{"formula": "NbYO₄", "sg": "P2/c", "case": "P2/c before relaxation", "xc": "DFT-PBE", "E_f [eV atom⁻¹]": -3.21}
{"formula": "Al3As2Sb", "sg": "Imm2", "xc": "DFT-PBEsol", "E_f [eV atom⁻¹]": -0.31}
{"formula": "V₂SiN", "sg": "P4/mmm", "xc": "PET-OMat-S (machine-learned potential)", "remark": "not the ground state", "E_f [eV atom⁻¹]": -0.08}
{"formula": "SrPbTi2S6", "sg": "P4/mmm", "xc": "PET-MAD-S 1.6 (machine-learned potential)", "E_f [eV atom⁻¹]": -1.41}
{"formula": "In₃Au", "sg": "P6₃/mmc", "xc": "DFT-PBEsol", "E_f [eV atom⁻¹]": -0.03}
{"formula": "CuCo₂Nb", "sg": "P3m1", "xc": "MACE-MPA-0 (machine-learned potential)", "E_f [eV atom⁻¹]": 0.22}
{"formula": "In₂Au", "sg": "Fm3̄m", "xc": "DFT-r2SCAN", "E_f [eV atom⁻¹]": -0.31, "observed": "formation enthalpy = -18 kcal/mol (298.15 K)"}
{"formula": "Ba2BiTaO6", "sg": "Pmm2", "xc": "MACE-MPA-0 (machine-learned potential)", "E_f [eV atom⁻¹]": -2.61}
{"formula": "PbRb₂Cl₆", "sg": "Fm3̄m", "xc": "BLYP", "E_f [eV atom⁻¹]": -1.48, "observed": "formation enthalpy = -1293 kJ/mol (single crystal, 298 K)"}
{"formula": "Ag3In4Sn", "sg": "Pm", "xc": "PET-OMat-S (machine-learned potential)", "E_f [eV atom⁻¹]": 0.01}
{"formula": "TaBiCa₂O₆", "sg": "P4/mmm", "xc": "LAK", "remark": "doubtful: it includes the strain energy of another functional's geometry", "E_f [eV atom⁻¹]": -2.37}
{"formula": "M'-TaLuO₄", "xc": "DFT-PBEsol", "E_f [eV atom⁻¹]": -3.32}
{"formula": "ordered Sn₀.₁₂₅Ge₀.₁₂₅Si₀.₇₅", "sg": "P4̄2m", "xc": "DFT-PBE", "E_f [eV atom⁻¹]": 0.08}
{"formula": "ZnCu₂Ni", "sg": "P4/mmm", "xc": "PET-OMat-S (machine-learned potential)", "E_f [eV atom⁻¹]": -0.12}
{"formula": "ordered Sn₀.₅Ge₀.₅O₂", "sg": "Pnc2", "xc": "SevenNet-0 (machine-learned potential)", "E_f [eV atom⁻¹]": -1.62}
{"formula": "CuZnPCl", "case": "sheet", "xc": "DFT-PBE", "E_f [eV atom⁻¹]": -0.16}